{"compound": "Ge4Hf2Ni4Ti", "space_group": "Immm, No. 71", "system": "neutral vacant Ge site (9-fold site), 33-atom cell", "method": "vdW-DF3-opt2", "density of states within about 0.4 eV of the Fermi energy [states/eV per atom]": 0.472}